Calculations on a pair made of phosphorus incorporated on the silicon sublattice and the silicon vacancy in 4H-carborundum (space group No. 186) (4H polytype, charge 0, spin 3/2, on the hexagonal site of Si and the quasi-cubic site of Si, about Cs symmetry, nucleus: C with 1 P at 1.75 Å and 2 Si at 1.86 Å, 3.4 Å from the atom with the most spin) with r2SCAN on HSE06 geometries (remark: in a test radical the isotropic part was over 25% off the all-electron value) yield a ¹³C Fermi contact term a of 48.4 MHz and a ¹³C anisotropic hyperfine parameter b (A∥ = a + 2b) of 12.3 MHz.